- an extra Co atom in amorphous Nb2O5, Fermi level at mid-gap: r2SCAN meta-GGA (remark: not checked against measurements; a learned potential made the glass) lowest-energy charge state 2 e
- C1 Si1 (space group F-43m), N_C substitutional defect at a 90° Shockley partial with C core, Burgers vector 1/6⟨112⟩, line along ⟨110⟩, glide plane (111), core structure: glide set, with the double-period reconstruction, one defect per 12.3 Å of line: HSE06 on r2SCAN geometries (remark: not checked against measurements) lowest-formation-energy charge state in the dislocation core, EF at midgap 1 e, thermodynamically stable defect charge state in bulk, midgap Fermi level 1 e, +1/0 charge-state transition energy at the dislocation core, referenced to the bulk valence band edge 1.90 eV, 0/-1 charge-state transition energy at the dislocation core, referenced to the bulk valence band edge 1.90 eV
- an extra Co atom in amorphous SiOₓ with x = 1.75, Fermi level at mid-gap: DD-PBE0 on r2SCAN geometries (remark: not checked against measurements; the glass is a bond-switching model) lowest-energy charge state 1 e
- interstitial Ni solute atom in amorphous Si:H with c_H = 10 at.%, EF = E_CBM − Eg/2: DD-PBE0 on r2SCAN geometries (remark: not checked against measurements; a learned potential made the glass) lowest-energy charge state 0.00 e
- Ge (space group Fd-3m), undissociated screw dislocation with interstitial Li at its core,, Burgers vector 1/2⟨110⟩, line along ⟨110⟩, core structure: glide set, reconstructed with a double period, one defect per 16.1 Å of line: HSE06 on r2SCAN geometries (remark: not checked against measurements; an electronic state is unsure) equilibrium charge state q at the dislocation core for EF = E_VBM + 48% of Eg 1 e, ground-state charge of the defect in bulk material away from the dislocation, Fermi level 48% of the gap above the valence band edge 1 e
- an extra W atom in hydrogenated amorphous silicon carbide (SiC:H) with 42% H, Fermi level at mid-gap: r2SCAN meta-GGA (remark: not checked against measurements; the glass is a bond-switching model; no lower charge was tried) lowest-energy charge state 0.00 e
- interstitial W solute atom in amorphous Si:H with c_H = 10 at.%, EF = E_CBM − Eg/2: PBEsol on r2SCAN geometries (remark: not checked against measurements; a learned potential made the glass; no lower charge was tried; this method may prefer other sites) lowest-energy charge state 0.00 e
- interstitial Ta in amorphous InGaZnO4, EF = E_CBM − Eg/2: r2SCAN+rVV10 on r2SCAN geometries (remark: not checked against measurements; a learned potential made the glass; the cell was lower at charge +4, which isn't counted) lowest-energy charge state 5 e